crystal, space group, case, method, quadrupole coupling eQVzz/h of ¹²¹Sb [MHz], net spin on the atom (in its Voronoi cell) [electrons]
zinc-blende gallium phosphide, F-43m, "Sb-for-Ga substitution, charge -1, spin 1/2, about C3v symmetry, nucleus: Sb with 3 P at 2.59 Å, part of the defect and with the most spin", PBEsol on HSE06 geometries, 272, 0.263